Crystal & Space group & System & Functional & Result \\
\hline
ScIrBi & F-43m & (110) surface, 4.5 Å film & vdW-DF3-opt1 & work function 4.09 eV \\
La$_{2}$O & P4/mmm & (110) surface plane, thickness t = 10.2 Å & BEEF-vdW & density of states within about 0.2 eV of the Fermi level 1.130 states/eV per atom \\
AuAg$_{5}$Ti$_{4}$ & Amm2 & - & r2SCAN & mean distance from Ag to its 10 nearest neighbours 2.854 Å \\
magnesium indium selenide (MgIn$_{2}$Se$_{4}$) & P$\bar{4}$2m & neutral O$_{i}$ defect, periodic cell with 28 atoms & r2SCAN & largest shift of a host atom 0.537 Å \\